Computed values

Compound, Space group, System, Method, Remark, Result
Au5Ga2Ge2(110) surface, C2/m, 10.5 Å thick, DFT (r2SCAN), -, work function 4.55 eV
Sc4SiTe3, I4/mmm, "(100) surface, 5.7 Å film", hybrid DFT (HSE06), doubtful: it includes the strain energy of another functional's geometry, surface energy 0.43 J/m2
Ca2Ir2In(100) surface, P4/mbm, 13.7 Å thick, r2SCAN+SOC, -, density of states within about 0.2 eV of the Fermi level 0.506 states/eV per atom
Y4PdZn2Al, R-3m, -, r2SCAN+SOC, -, density of states within about 0.2 eV of the Fermi level 0.575 states/eV per atom